Simulation summary

formula	symmetry	system	functional	remark	result
U$_{3}$Pt$_{3}$Sn$_{4}$	I-43d	$\mathrm{Cd_{Sn}}$, 1 of 16 replaced	GGA-PBEsol	not the ground state	a-axis length 9.568 Å; average of the 3 shortest interatomic distances from the doping site 2.741 Å; relative change in volume per atom 0.396 %
Ti$_{2}$C	I4$_{1}$/amd	$\mathrm{Li_{Ti}}$, 1 of 16 replaced	GGA-PBEsol	-	a-axis length 6.046 Å; cell parameter along the c axis 8.530 Å; average of the 3 shortest interatomic distances from the doping site 2.137 Å; relative change in volume per atom -0.212 %